reaction Mo((CH3)3CN)2(N(CH3)2)2* → Mo((CH3)3CN)2(CH3NCH2)(N(CH3)2)* + H* on Mo(110) | harmonic transition-state theory on r2SCAN+rVV10//rev-vdW-DF2 (remark: the same calculation in rev-vdW-DF2 missed its lab check on barriers) | log10 of the forward rate coefficient in s⁻¹ at 200 °C: 9.6 | log10 of the forward rate coefficient in s⁻¹ at 300 °C: 10.2 | log10 of the forward rate coefficient in s⁻¹ at 400 °C: 10.6 | log10 of the reverse rate coefficient in s⁻¹ per surface site at 300 °C, for unit coverages of the reacting species: -0.1 | log10 of the reaction probability per gas-surface collision at 300 °C: 0.0